SbTeBr (P3m1), nanosheet, 1 ML by rVV10 → hole effective mass (harmonic mean over directions) 0.831 m0